Rh2Ti2Y (I4/mmm, #139) | PET-OMAD-S (machine-learned potential) | c44: 29.03 GPa | Hill-averaged Poisson ratio: 0.393 | speed of sound (longitudinal, polycrystalline): 4.859 km/s | speed of sound (shear waves, polycrystal): 2.040 km/s | elastic Debye temperature θ_D: 259.8 K